DFT results

otherwise unpassivated Si(001)-(2×1), reaction Cl* + H* → HCl(g) (recombinative desorption) at the two atoms of one dimer (Si-Cl and Ge-H), periodic surface cell, 2.36 nm² by HSE06-D3(BJ)//r2SCAN+rVV10 (remark: r2SCAN+rVV10 missed its lab check on barriers; a lower path may exist; no saddle was found) => activation energy 2.42 eV
Rh(211) with a 1,5-cyclooctadiene adlayer, 1.07 nm² cell, cod: 1,5-cyclooctadiene by RPBE//rev-vdW-DF2 (remark: not checked against measurements) => average chemisorption or physisorption energy per adsorbate at 0.9 per nm², negative if bound -0.95 eV, average chemisorption or physisorption energy per adsorbate at 1.9 per nm², negative if bound -0.46 eV, average chemisorption or physisorption energy per adsorbate at 2.8 per nm², negative if bound -0.24 eV
OH-terminated amorphous SiO2 (4.1 OH nm⁻²), band of the antisymmetric deformation of CH3 bonded to N (the higher in wavenumber of 2 such; 2 modes per cell) at the reacting site after the step O-H* + O-Hf(NEtMe)3* → (O)2Hf(NEtMe)2* + HNEtMe (earlier: Hf(NEtMe)4 binds at O-H and loses NEtMe as HNEtMe), supercell cross-section 1.5 nm² by GGA-PBEsol (remark: not checked against measurements; one small patch, and a learned potential made the glass; the product may have lower forms) => absolute IR intensity A per cell (E-field perpendicular to the surface) 11 km/mol
amorphous HfO2 surface at a coverage of 6.7 OH per nm², Cl atom (bonded to Hf of the surface) of reacted SiCl4 (split into Cl3Si (on O) and Cl (on Hf)), adsorbed at a surface density of 0.84 × 10¹⁴ per cm² by r2SCAN+rVV10 (remark: one small patch, and a learned potential made the glass; other products may be lower) => Cl–Hf bond length to the surface 2.59 Å, vertical distance above the highest heavy atom of the adsorbate-free surface -1.1 Å
m-ZrO2(-111) hydroxylated with 4.5 bridging OH nm⁻², reaction SiMe3(NMe2) → SiMe3* + NMe2* (SiMe3(NMe2) = (dimethylamino)trimethylsilane), simulation cell cross-section 1.33 nm² by r2SCAN+rVV10 (remark: this method missed its lab check on barriers; the saddle may be that of another motion) => apparent activation energy relative to the separated reactants 0.15 eV
α-quartz GeO2 [P3121], As_i defect by DD-RSH-CAM => dNN(As–O) at q = +5 1.64 Å, dNN(As–O) at q = +3 1.69 Å, dNN(As–O) at q = +1 1.74 Å, dNN(As–O) at q = -1 1.75 Å
diamond cubic Si [Fd-3m], Ga on Si's site next to Pt on Si's site, net spin 1 μB at charge 0 and 0 μB at charge -1 by DD-r2SCAN (remark: the spin is unsure; such barriers missed their lab check, and real ones can be far lower) => Marcus barrier height for electron trapping at the defect with charge 0 0.06 eV, Marcus activation energy for hole capture by the defect in charge state -1 0.55 eV
non-crystalline In–Ga–Zn oxide with [In]:[Ga]:[Zn] = 2:1:1, Ga atom (bonded to 4 O; 2.34 Å from the defect) at interstitial H (charge -1; as a hydroxyl; nearest metals Ga at 2.3 Å, Ga at 2.4 Å, Zn at 2.6 Å, Zn at 2.6 Å and Zn at 2.6 Å) by LAK on r2SCAN geometries (remark: such values missed their lab check; a learned potential made the glass; it may ionize in a larger cell; metals trap two of the electrons, and in HSE06 such forms are almost never as stable as charge +1) => quadrupole interaction constant C_Q of the ⁷¹Ga nucleus 20.5 MHz
bare Ru(0001), TiCl4 adsorbed on a full inhibitor layer of bis(dimethylamino)dimethylsilane (bound by SiMe2(NMe2)2 → SiC6H17N2* + ½ H2; 1.9 per nm²), less one molecule per cell,, 1.57 nm² cell by transition-state theory on optB88-vdW//r2SCAN+rVV10 (remark: not checked against measurements; with estimated vibrations) => kB T² d ln k_des/dT for molecular desorption at 250 °C 3.00 eV, common logarithm of k_des in s⁻¹ for the molecularly adsorbed species leaving intact at 150 °C -18.2, common logarithm of k_des in s⁻¹ for the molecularly adsorbed species leaving intact at 250 °C -11.3, common logarithm of k_des in s⁻¹ for the molecularly adsorbed species leaving intact at 350 °C -6.7
gaseous TaO2H⁺, doublet, rearranged, cation of: hydridodioxotantalum by ωB97X-D3(BJ) => Hirshfeld charge on Ta 1.25 e, algebraically smallest Hirshfeld charge of an individual oxygen atom -0.27 e, maximum O partial atomic charge (Hirshfeld) -0.24 e, Hirshfeld charge on H 0.26 e, Hirshfeld spin population on the Ta atom 1.01, lowest Hirshfeld spin population on a single O atom -0.01
gas-phase ion-pair dissociation e⁻ + IF7 → IF6⁺ + F⁻ + e⁻ by B2GP-PLYP-D3(BJ)//ωB97X-D3(BJ) (remark: not checked against measurements) => thermochemical threshold at 0 K 8.47 eV
bare, unpassivated NiSi(010) (space group No. 62, Pnma setting, b shortest), Zn atom (bonded to 2 C, and to 2 Si and Ni of the surface) of intact adsorbed ZnMe2, adsorbed at a surface density of 0.89 × 10¹⁴ per cm² by RPBE ΔSCF on r2SCAN+rVV10 geometries (remark: not checked against measurements; the thin slab distorts; the surface is metastable, as it has a lower form; at best metastable, as a reacted form is lower) => core-level Zn 2p3/2 binding-energy shift (relative to Zn bonded to 2 C in gaseous ZnMe2, after adding the adsorbate-free surface's work function) -2.89 eV